Simulation summary

amorphous Sb7Se93 / r2SCAN with HSE06's shift / refractive index at 1550 nm 2.645